Simulation summary

[transition-state theory on PBEsol with r2SCAN+rVV10's prefactor] individual Cu ad-atom on Cu(100) whose topmost layer has one in four atoms replaced by Pd (remark: not checked against measurements; the added element's arrangement is assumed; the prefactor is assumed, and may be tenfold off): exchange rate per path with a surface atom at 25 °C = 0.00026 s⁻¹, exchange rate per path with a surface atom at 100 °C = 0.46 s⁻¹, exchange rate per path with a surface atom at 250 °C = 2300 s⁻¹, exchange rate per path with a surface atom at 400 °C = 260000 s⁻¹